Formula; Space group; Method; Mean atomic volume [Å^3/atom]
HfTiBr6Cl2; P2; PBE+D3(BJ); 29.8
ZnSnO3; C2/m, #12; rigid-ion Morse (force field); 12.1
NbWMo; Fmm2; MACE-MPA-0 (machine-learned potential); 16.6
Cu3Si; I4/mmm, #139; GGA-PBEsol; 11.5